First-principles data

When the (100) surface of CoNiGeSi (P21) (4.5 Å film) is calculated with revPBE (remark: doubtful: it includes the strain energy of another functional's geometry), the E_surf is 0.88 J m-2. We ran SCAN on the (10-10) 3R-CuRhO2 surface (thickness t = 4.4 Å) (remark: doubtful: it includes the strain energy of another functional's geometry) and found that its E_surf is 1.51 J m-2. When the (11-20) facet of sodium niobium oxide (NaNbO3) (R3c, no. 161) (thickness t = 8.1 Å) is calculated with PET-OMat-S+D3(BJ) (machine-learned potential), the E_surf is 1.16 J m-2. When the (11-20) PbMgSe2 surface (R-3m, no. 166) (thickness t = 6.1 Å) is calculated with PET-OMat-S (machine-learned potential), the E_surf is 0.53 J m-2. We ran PBEsol on the (100) GeSc2Te4 surface (I-4m2, no. 119) (thickness t = 5.9 Å) and found that its E_surf is 0.26 J m-2. When the (010) HfZrSi2 surface (Pmc21, no. 26) (thickness t = 10.5 Å) is calculated with r2SCAN (remark: doubtful: it includes the strain energy of another functional's geometry), the E_surf is 2.39 J m-2. When the (11-20) TaWMo surface (P3m1, no. 156) (thickness t = 11.3 Å) is calculated with MACE-MPA-0 (machine-learned potential), the E_surf is 3.01 J m-2. We ran r2SCAN+rVV10 on the (0001) Ti3Pb surface (P63/mmc, no. 194) (thickness t = 9.5 Å) (remark: doubtful: it includes the strain energy of another functional's geometry) and found that its E_surf is 1.72 J m-2.